DFT results

1. elementary step SiHN(CH₃)₂* + * → N(CH₃)₂* + SiH* on Mo(111): optB88-vdW//rev-vdW-DF2 (remark: the same calculation in rev-vdW-DF2 missed its lab check) activation barrier from the adsorbed reactant 0.47 eV
2. elementary step CHC(C)C* + * → CCC* + CH* on Ru(101̄5): r2SCAN+rVV10//rev-vdW-DF2 (remark: the same calculation in rev-vdW-DF2 missed its lab check) activation barrier from the adsorbed reactant 0.63 eV